First-principles data

Crystal	Case	Functional	Remark	Result
initially clean amorphous InGaZnO4 after adsorption of 12.0 HBr/nm²	1.16 nm² supercell	r2SCAN+rVV10	a rebuilt layer, which a real surface needn't reach; one patch of a glass that a learned potential made	Q_Bader (mean, before modification) of surface Zn that ends up bonded to 1 added Br 1.28 e; mean QTAIM (Bader) atomic charge of surface Zn in the modified surface, 1 added Br attached 1.33 e; pre-modification average Zn–O back-bond distance (bonds that remain unbroken) at surface Zn sites that bind 1 added Br 1.866 angstrom; average backbond length to O after the modification for surface Zn bound to 1 of the added Br (intact backbonds only) 2.107 angstrom
initially unpassivated InP(110) with oxygen adsorbed to an areal density of 16.3 atoms/nm²	1.47 nm² supercell	r2SCAN+rVV10	a rebuilt layer, which a real surface needn't reach	average Bader charge before modification on lifted surface P bonded to 4 added O -0.82 e; mean q_Bader(P) after modification, lifted surface P bonded to 4 added O atoms 3.88 e
(100) surface of Si0.5Ge0.5, reconstructed p(2×2) with buckled dimers and initially bare, after adsorbing 9.8 Cl per square nanometre	1.23 nm² supercell	r2SCAN+rVV10	a rebuilt layer, which a real surface needn't reach; one random arrangement of the alloy	Q_Bader (mean, before modification) of surface Si that ends up bonded to 1 added Cl 0.06 e; mean QTAIM (Bader) atomic charge of surface Si in the modified surface, 1 added Cl attached 0.78 e; ⟨d⟩ before modification (intact back bonds to Ge and Si, surface Si receiving 1 added Cl) 2.370 angstrom; post-modification mean length of intact back-bonds to Ge and Si at surface Si sites with 1 added Cl 2.415 angstrom
4H-SiC(0001) (top Si atoms each bonded to one H) after replacing 1.0 H/nm² with Br	0.98 nm² supercell	r2SCAN+rVV10	on the hexagonally stacked one of this polytype's two terraces	Q_Bader (mean, before modification) of surface Si that ends up bonded to 1 added Br 2.87 e; mean QTAIM (Bader) atomic charge of surface Si in the modified surface, 1 added Br attached 2.85 e; pre-modification average Si–C back-bond distance (bonds that remain unbroken) at surface Si sites that bind 1 added Br 1.879 angstrom; average backbond length to C after the modification for surface Si bound to 1 of the added Br (intact backbonds only) 1.870 angstrom
originally bare rutile-type GeO2(110) slab with 0.9 O nm⁻² removed and 2 Br added in place of each	1.07 nm² supercell	r2SCAN+rVV10	sensitive to the slab's thickness	Q_Bader (mean, before modification) of surface Ge that ends up bonded to 1 added Br 2.54 e; mean QTAIM (Bader) atomic charge of surface Ge in the modified surface, 1 added Br attached 2.42 e; pre-modification average Ge–O back-bond distance (bonds that remain unbroken) at surface Ge sites that bind 1 added Br 1.907 angstrom; average backbond length to O after the modification for surface Ge bound to 1 of the added Br (intact backbonds only) 1.909 angstrom
initially bare cubic TaN(100), after replacing 7.8 N per nm² by 2 O each	0.77 nm² cell	r2SCAN+rVV10	a rebuilt layer, which a real surface needn't reach; r2SCAN+rVV10's magnetism here may be an artefact; the slab may be too thin; the starting surface has a lower form	Q_Bader (mean, before modification) of surface Ta that ends up bonded to 1 added O 1.65 e; mean QTAIM (Bader) atomic charge of surface Ta in the modified surface, 1 added O attached 1.70 e; pre-modification average Ta–N back-bond distance (bonds that remain unbroken) at surface Ta sites that bind 1 added O 2.222 angstrom; average backbond length to N after the modification for surface Ta bound to 1 of the added O (intact backbonds only) 2.228 angstrom
fluorinated anatase TiO2(001) with 4.7 terminal F/nm², after 2:1 F-for-O substitution at 1.6 O/nm²	1.28 nm² supercell	r2SCAN+rVV10	a rebuilt layer, which a real surface needn't reach	Q_Bader (mean, before modification) of surface Ti that ends up bonded to 1 added F 2.35 e; mean QTAIM (Bader) atomic charge of surface Ti in the modified surface, 1 added F attached 2.43 e; pre-modification average Ti–O back-bond distance (bonds that remain unbroken) at surface Ti sites that bind 1 added F 1.975 angstrom; average backbond length to O after the modification for surface Ti bound to 1 of the added F (intact backbonds only) 1.997 angstrom
O/Cl-Ge(111) (one Cl atop every surface Ge, 14.4 O per nm²)	1.25 nm² supercell	r2SCAN+rVV10	a rebuilt layer, which a real surface needn't reach	Q_Bader (mean, before modification) of surface Ge that ends up bonded to 4 added O 0.26 e; mean QTAIM (Bader) atomic charge of surface Ge in the modified surface, 4 added O attached 2.11 e; mean Ge–Ge back-bond length before modification, for back bonds that stay intact, surface Ge bonded to 4 of the added O 2.448 angstrom; mean interatomic distance along intact Ge–Ge back bonds in the modified surface, for surface Ge binding 4 added O 2.424 angstrom
Ir(111) surface carrying 23.6 adsorbed oxygen atoms per nm², with no termination before adsorption	0.76 nm² supercell	r2SCAN+rVV10	a rebuilt layer, which a real surface needn't reach; r2SCAN+rVV10's magnetism here may be an artefact	average Bader charge before modification on lifted surface Ir bonded to 4 added O -0.07 e; mean q_Bader(Ir) after modification, lifted surface Ir bonded to 4 added O atoms 1.40 e; avg. d(Ir–Ir) of intact backbonds before modification (lifted surface Ir bound to 4 added O) 2.711 angstrom; average length of the intact Ir–Ir back bonds after surface modification, for a lifted surface Ir bonded to 4 added O 2.766 angstrom
initially bare NiSi(010) surface (Pnma, shortest axis b) at an adsorbed Br coverage of 14.2 nm⁻²	1.13 nm² supercell	r2SCAN+rVV10	a rebuilt layer, which a real surface needn't reach; the starting surface has a lower form	average Bader charge before modification on lifted surface Si bonded to 4 added Br 0.29 e; mean q_Bader(Si) after modification, lifted surface Si bonded to 4 added Br atoms 2.65 e
rearranged bare-surface C54-TiSi2(001) with 7.7 Br atoms per nm² adsorbed	1.57 nm² supercell	r2SCAN+rVV10	a rebuilt layer, which a real surface needn't reach	Q_Bader (mean, before modification) of surface Si that ends up bonded to 1 added Br -0.56 e; mean QTAIM (Bader) atomic charge of surface Si in the modified surface, 1 added Br attached 0.02 e; mean length of the intact back bonds to Si, Ti before the modification (surface Si bonded to 1 Br of the added atoms) 2.565 Å; mean length of the intact back bonds to Si, Ti after the modification (surface Si bonded to 1 Br of the added atoms) 2.658 Å
initially bare NbN(100), after adsorbing 2.6 H per nm²	0.78 nm² cell	r2SCAN+rVV10	-	Q_Bader (mean, before modification) of surface Nb that ends up bonded to 1 added H 1.81 e; mean QTAIM (Bader) atomic charge of surface Nb in the modified surface, 1 added H attached 1.92 e; pre-modification average Nb–N back-bond distance (bonds that remain unbroken) at surface Nb sites that bind 1 added H 2.190 angstrom; average backbond length to N after the modification for surface Nb bound to 1 of the added H (intact backbonds only) 2.235 angstrom